Simulation summary

At the r²SCAN level, Ta2CN (P4/mmm, no. 123) shows a bulk modulus of 347 GPa.